First-principles data

r²SCAN gives a Ga atom (bonded to 4 O; 3.04 Å from the defect) (the lower in coupling of 2 such) at an O vacancy holding two H (charge 0; as two H on metals; the missing O was bonded to 3 Ga; nearest metals Ga at 1.8 Å, Ga at 2.1 Å, Ga at 2.2 Å, Ga at 3.1 Å and Zn at 3.4 Å) in gallium zinc oxide (amorphous, 5 Ga per 1 Zn) (remark: such values missed their lab check; a learned potential made the glass; the sign means little, as η is near 1) a C_Q (e²qQ/h) of ⁷¹Ga of 9.8 MHz and an electric-field-gradient (EFG) asymmetry η of 0.95.